First-principles data

| Compound | Space group | Case | Method | Remark | Result |
|---|---|---|---|---|---|
| Ti4MoRu3 | P4/mmm | Hf substituting for Ti (next to 8 Ru), 1 in 16 | r2SCAN+D3(BJ) | - | substitutional energy 0.22 eV |
| SrHfO3 | R-3c | Nb substituting for Hf, 1 in 6 | MS-PBEl | doubtful: it includes the strain energy of another functional's geometry | substitutional energy 3.31 eV |
| Cs2Hg2Br2I3Cl | Pm | - | GAM | - | volume per atom 48.9 A^3/atom |
| Fr4AuBr3 | Cmmm | Ag replacing Au, 1 in every 4 substituted | HSE06 hybrid DFT | - | calculated width of the largest electronic gap close to E_F 2.539 eV; calculated E_LUMO − E_HOMO 2.539 eV |